Calculated properties

rVV10 run on ScInS3 (Cc), P substituting for S (next to 2 In and 1 Sc), 1 in 18 finished: substitution energy = 2.3 eV
DFT-HSE06 run on zirconium nickel phosphide (Zr₂Ni₂P₃) (P1̄), nickel-site aluminum (AlNi) (site 1 of 2), 1 of 8 replaced (remark: doubtful: it includes the strain energy of another functional's geometry) finished: substitution energy = 0.7 eV
DFT-HSE06 run on TaIr4Al5 (P4/mmm), Ga substituting for Al (site 2 of 3), 1 in 20 finished: substitution energy = 0.6 eV
DFT-HSE06 run on orthorhombic CaO₃V, calcium-site scandium (Sc_Ca), 1 of 8 replaced (remark: doubtful: it includes the strain energy of another functional's geometry) finished: substitution energy = -6.4 eV
DFT-r2SCAN run on copper chromium sulfide (Cu₂CrS₄), copper-site gold (AuCu) in a sheet, 1 of 8 replaced finished: substitution energy = 1.1 eV
rMS-RPBEl run on titanium iron aluminum silicide (Ti₃FeAl₃Si₂) (P31m), silicon-site arsenic (AsSi), 1 of 6 replaced (remark: doubtful: it includes the strain energy of another functional's geometry) finished: substitution energy = -0.1 eV
DFT-r2SCAN run on nickel gallium oxide (Ni₂GaO₄) (I4₁/amd), gallium-site aluminum (AlGa), 1 of 4 replaced finished: substitution energy = -2.7 eV
DFT-r2SCAN run on CrPt4Cu3 (C2/m), Pd substituting for Cu (next to 4 Cr and 8 Pt), 1 in 12 finished: substitution energy = 0.2 eV
DFT-PBEsol run on silver mercury aluminum sulfide (AgHg₂AlS₄) (I4̄2m), silver-site zinc (ZnAg), 1 of 5 replaced finished: substitution energy = -0.3 eV
PET-OMat-S (machine-learned potential) run on Pb6CdTe7 (I4/mmm), Ag substituting for Pb (site 2 of 3), 1 in 12 finished: substitution energy = 1.2 eV
GAM run on magnesium lead tin telluride (MgPb₃Sn₂Te₆) (P1̄), tellurium-site antimony (SbTe) (next to 3 Pb and 3 Sn), 1 of 18 replaced (remark: doubtful: it includes the strain energy of another functional's geometry) finished: substitution energy = 1.2 eV
DFT-HSE06 run on intermetallic Mg₂Ga (P31c), gallium-site germanium (GeGa) (9-fold site), 1 of 18 replaced (remark: doubtful: it includes the strain energy of another functional's geometry) finished: substitution energy = -0.1 eV
DFT-r2SCAN run on intermetallic Sc₄RuCu₂Ga (R3̄m), gallium-site silicon (SiGa), 1 of 4 replaced finished: substitution energy = -0.1 eV
DFT (LDA) run on yttrium gallium silicide (Y₂GaSi₂) (P4/mbm), gallium-site tin (SnGa), 1 of 6 replaced (remark: doubtful: it includes the strain energy of another functional's geometry) finished: substitution energy = 0.1 eV
optB86b-vdW run on O₆Se₂Ti (R3), titanium-site bismuth (BiTi), 1 of 4 replaced (remark: doubtful: it includes the strain energy of another functional's geometry) finished: substitution energy = 6.2 eV
PET-MAD-S 1.6 (machine-learned potential) run on discandium carbide (Sc₂C) (P3̄m1), Na-for-Sc substitution, 1 in 18 finished: substitution energy = 2.2 eV
GAM run on CdZn3S2Se2 (Cm), In substituting for Cd, 1 in 4 (remark: doubtful: it includes the strain energy of another functional's geometry) finished: substitution energy = 1.2 eV
DFT-PBEsol run on Mg6TiO8 (Fm-3m), Na substituting for Mg, 1 in 24 finished: substitution energy = 4.3 eV
r2SCAN+SOC run on intermetallic BaMg₈Al₄ (I4/mmm), magnesium-site gold (AuMg) (10-fold site), 1 of 32 replaced (remark: doubtful: it includes the strain energy of another functional's geometry) finished: substitution energy = -1.2 eV
r2SCAN+rVV10 run on intermetallic Fe₃Co₃PdNi₉ (Pm), cobalt-site gold (AuCo) (next to 1 Co, 2 Fe, 7 Ni and 2 Pd), 1 of 6 replaced (remark: doubtful: it includes the strain energy of another functional's geometry) finished: substitution energy = 0.5 eV
DFT-PBEsol run on S₃TeZn₄ (Amm2), tellurium-site phosphorus (PTe), 1 of 4 replaced finished: substitution energy = 0.6 eV
PET-OMAD-S (machine-learned potential) run on Hf4Zr3C7 (Cm), N substituting for C (site 4 of 7), 1 in 21 finished: substitution energy = -2.6 eV
DFT-HSE06 run on NbV4B6 (Cmmm), Ta substituting for V (site 2 of 2), 1 in 16 (remark: doubtful: it includes the strain energy of another functional's geometry) finished: substitution energy = 0.3 eV
DFT-PBEsol run on intermetallic TaW₇ (P4/mmm), tantalum-site lead (PbTa), 1 of 4 replaced finished: substitution energy = 3.7 eV
r2SCAN+SOC run on GePdS (Pca2₁), germanium-site phosphorus (PGe), 1 of 8 replaced (remark: doubtful: it includes the strain energy of another functional's geometry) finished: substitution energy = 0.3 eV
DFT-r2SCAN run on yttrium scandium indium nitride (Y₂Sc₃In₂N₇) (R3m), scandium-site lutetium (LuSc) (site 3 of 3), 1 of 9 replaced finished: substitution energy = 0.1 eV
DFT-PBEsol run on cesium lithium mercury selenide (CsLiHgSe₂) (I4̄m2), lithium-site zinc (ZnLi), 1 of 5 replaced finished: substitution energy = 2.0 eV
DFT-r2SCAN run on Cu2C3S3 (P-1), Cd substituting for Cu (site 3 of 3), 1 in 8 finished: substitution energy = -0.4 eV
AM05 run on intermetallic Cu₄In₃Sn (Pmm2), indium-site mercury (HgIn) (site 2 of 3), 1 of 12 replaced (remark: doubtful: it includes the strain energy of another functional's geometry) finished: substitution energy = 0.0 eV
DFT-r2SCAN run on AsCl₅Fr₂ (I4mm), chlorine-site tellurium (TeCl) (site 2 of 2), 1 of 20 replaced finished: substitution energy = 2.8 eV
DFT-PBEsol run on Pb₂Se₂SnTe (P3̄m1), tellurium-site bismuth (BiTe), 1 of 4 replaced (remark: doubtful) finished: substitution energy = 1.3 eV
DFT-PBEsol run on Pd5CuAs (P4/mmm), Si substituting for As, 1 in 4 finished: substitution energy = -0.8 eV